With LAK with a full core hole on r²SCAN geometries, we obtain for an O atom (neighbours Ga at 1.88 Å (which has 4 O), In at 2.04 Å (4 O), In at 2.07 Å (5 O); 2.35 Å from the defect) at an O vacancy (charge +2; the missing O was bonded to 2 In and 1 Ga; nearest metals In at 2.1 Å, In at 2.5 Å, Ga at 2.6 Å, Ga at 3.2 Å and Zn at 3.6 Å) in low-density a-InGaZnO<sub>4</sub> model with ρ = 5.53 g·cm⁻³ (remark: such values missed their lab check; a learned potential made the glass; includes a lasting rearrangement of the glass) a shift of the onset of the O K-edge absorption (relative to the same atom without the defect) of 0.18 eV and a shift of the centroid of the O K-edge absorption (relative to the same atom without the defect) of 0.05 eV.